Calculated properties

Crystal & System & Functional & Remark & Electron–dopant coupling strength (RMS matrix element × cell volume, Δk = 1.03 Å⁻¹, 1.19 eV from the CB edge) [eV Å³] \\
\hline
bulk InAs (F-43m) in which Ga substitutes for 6.25% of the In (N_Ga = 1.1×10²¹ cm⁻³) & periodic array of neutral dopants, at the undoped r2SCAN+rVV10 lattice, no spin-orbit coupling & LAK on r2SCAN geometries & not checked against measurements & 33 \\